We ran DFT-r2SCAN on stannite copper zinc germanium sulfide in I-42m and found that its net magnetization is 0.0 μ_B/atom.
When Cs8I7 in Fm-3m is calculated with DFT-r2SCAN, the volumetric mass density is 3.44 g/cm3, the decomposition energy ΔEd (compound minus competing phases) is 17 meV/atom and the cohesive energy (E_coh) is 2.59 eV atom⁻¹.
We ran DFT-r2SCAN on K2IrH6 in Fm-3m and found that its volumetric mass density is 3.35 g/cm3 and its cohesive energy (E_coh) is 2.77 eV atom⁻¹.
When Pt6Be2Al7 in R-3 is calculated with DFT-r2SCAN, the volumetric mass density is 10.08 g/cm3, the decomposition energy ΔEd (compound minus competing phases) is 38 meV/atom, the cohesive energy (E_coh) is 5.42 eV atom⁻¹ and the N(EF) is 0.24 per eV per atom.